First-principles data

We ran r²SCAN+D4 on the (110) AuAlS2 surface in P2/c (slab thickness = 6.3 Å) and found that its ionization potential is 6.75 eV.